Computed values

r2SCAN run on Ti6W3NiPd2 [Immm] finished: formation energy = -0.2 eV atom⁻¹